Calculated properties

5-layer stack of WS2 in AbA BcB CaC AbA BaB stacking, registry given bottom first, anions in caps; r²SCAN+rVV10; cell parameter a (kept at the isolated-layer value) 3.173 Å
a stack of WS2, MoS2 and WS2 (bottom to top) in AbA CaC AcA stacking, sites lettered from the bottom, anions in capitals, strained to a common lattice; optB86b-vdW (remark: not checked against measurements); in-plane lattice parameter a 3.166 Å; layer-layer binding energy per vdW interface 25.21 meV/Å^2; potential step (top vacuum minus bottom vacuum) 57.0 mV; perpendicular 2D polarization P⊥ (positive from bottom to top) 0.505 pC/m
parallel-aligned MoS2 bilayer undergoing in-plane interlayer translation from AbA BcB to AbA CaC registry, with +2% biaxial strain applied, stacking notation starts at the bottom, capitals mark anions; DFT-LDA (remark: not checked against measurements); unit-cell parameter frozen at the single-layer value for the imposed strain 3.183 Å; shift in the vacuum electrostatic potential step, Δ(V_above − V_below) 187.3 mV; switchable 2D polarisation (half the magnitude of the change in vertical dipole per unit area) 0.829 pC/m; interlayer slip barrier 21.31 meV per unit cell; sliding energy barrier per unit area 2.429 meV/Å^2; τ_max for interlayer sliding 679 MPa
bilayer of MoSSe (S-Mo-Se from the bottom) on WSe2 sliding from AbA BaB to AbA CbC stacking, bottom-up stacking notation, uppercase anions, strained into a commensurate 1×1 cell; DFT-LDA (remark: not checked against measurements); in-plane lattice parameter a 3.216 Å; shift in the vacuum electrostatic potential step, Δ(V_above − V_below) -18.7 mV; switchable 2D polarisation (half the magnitude of the change in vertical dipole per unit area) 0.083 pC/m; sliding energy barrier from AbA BaB stacking 32.68 meV per unit cell; sliding barrier per unit area Eb/A from AbA BaB stacking 3.649 meV/Å^2; activation energy for interlayer sliding from AbA CbC stacking 4.61 meV per unit cell
bilayer of α-In2Se3-type Ga2Se3 (fourfold side down) sliding from AbBcA BcCaB to AbBcA CaAbC stacking, registry given bottom first, anions in caps; optB86b-vdW (remark: not checked against measurements); cell parameter a (kept at the isolated-layer value) 3.800 Å
4L WSe2 in the AbA/CaC/AbA/BcB stacking sequence, registry given bottom first, anions in caps; optB86b-vdW (remark: not checked against measurements); cell parameter a (kept at the isolated-layer value) 3.297 Å; layer-layer binding energy per vdW interface 24.79 meV/Å^2; potential step (top vacuum minus bottom vacuum) -50.7 mV; perpendicular 2D polarization P⊥ (positive from bottom to top) -0.449 pC/m
α-In2Se3 bilayer with inward-facing fourfold-coordinated sides along the AcBbA BcCaB → AcBbA CaAbC sliding path, layers pressed together at 2 GPa, registry given from bottom to top, anions as capital letters; optB86b-vdW (remark: not checked against measurements; a layer's own planes slip at some shifts, so it may keep its form only by symmetry); cell parameter a (kept at the isolated-layer value) 4.047 Å; shift in the vacuum electrostatic potential step, Δ(V_above − V_below) 32.9 mV; switchable 2D polarisation (half the magnitude of the change in vertical dipole per unit area) 0.146 pC/m
parallel HfS2-on-ZrS2 heterobilayer sliding from the AbC AbC to the AbC BcA configuration, bottom-up stacking notation, uppercase anions, strained into a commensurate 1×1 cell; r²SCAN+rVV10 (remark: not checked against measurements); in-plane lattice parameter a 3.651 Å; isotropic in-plane strain imposed on the ZrS2 layer -0.70 %; isotropic in-plane strain imposed on the HfS2 layer 0.66 %; shift in the vacuum electrostatic potential step, Δ(V_above − V_below) -13.8 mV; switchable 2D polarisation (half the magnitude of the change in vertical dipole per unit area) 0.061 pC/m; interlayer binding energy (in AbC AbC stacking) 17.13 meV/Å²
3-layer stack of MoSi2N4 in AbBcBbA CaAbAaC AbBcBbA stacking, registry given bottom first, anions in caps; DFT-LDA (remark: not checked against measurements); cell parameter a (kept at the isolated-layer value) 2.878 Å; potential step (top vacuum minus bottom vacuum) 0.0 mV; perpendicular 2D polarization P⊥ (positive from bottom to top) 0.000 pC/m
5-layer stack of BN in Ab Bc Ab Ba Ac stacking, registry given bottom first, anions in caps; r²SCAN+rVV10; cell parameter a (kept at the isolated-layer value) 2.498 Å
parallel bilayer of HfSe2 sliding from AbC AbC to AbC BcA stacking, registry given bottom first, anions in caps; rev-vdW-DF2 (remark: not checked against measurements); cell parameter a (kept at the isolated-layer value) 3.734 Å
4-layer stack of GaS in AbbA BccB CaaC AbbA stacking, registry given bottom first, anions in caps; rev-vdW-DF2 (remark: not checked against measurements); cell parameter a (kept at the isolated-layer value) 3.600 Å; layer-layer binding energy per vdW interface 15.89 meV/Å^2; potential step (top vacuum minus bottom vacuum) -48.6 mV; perpendicular 2D polarization P⊥ (positive from bottom to top) -0.430 pC/m
3-layer stack of H-MoTe2 in AbA BcB CaC stacking, registry given bottom first, anions in caps; r²SCAN+rVV10; cell parameter a (kept at the isolated-layer value) 3.536 Å
a 5-layer stack of MoSe2 in AbA CaC AbA CaC AbA stacking, sites lettered from the bottom, anions in capitals; DFT-LDA (remark: not checked against measurements); cell parameter a (kept at the isolated-layer value) 3.244 Å; potential step (top vacuum minus bottom vacuum) 0.0 mV; perpendicular 2D polarization P⊥ (positive from bottom to top) 0.000 pC/m
AP-stacked bilayer HfS2 along the sliding path from AbC AcB to AbC BaC, with +4% biaxial strain applied, stacking notation starts at the bottom, capitals mark anions; optB86b-vdW (remark: not checked against measurements); unit-cell parameter frozen at the single-layer value for the imposed strain 3.757 Å; shift in the vacuum electrostatic potential step, Δ(V_above − V_below) -5.1 mV; switchable 2D polarisation (half the magnitude of the change in vertical dipole per unit area) 0.023 pC/m; monolayer C11^2D 66.3 N/m; monolayer C12^2D 6.5 N/m
antiparallel bilayer of WSi2N4 sliding from AbBcBbA BaAcAaB to AbBcBbA CbBaBbC stacking, registry given bottom first, anions in caps; DFT-LDA (remark: not checked against measurements); cell parameter a (kept at the isolated-layer value) 2.885 Å; sliding barrier (out of AbBcBbA BaAcAaB stacking) 40.48 meV per unit cell; sliding barrier per area (out of AbBcBbA BaAcAaB stacking) 5.617 meV/Å²; sliding barrier (out of AbBcBbA CbBaBbC stacking) 0.21 meV per unit cell; peak interlayer shear stress (out of AbBcBbA BaAcAaB stacking) 1179 MPa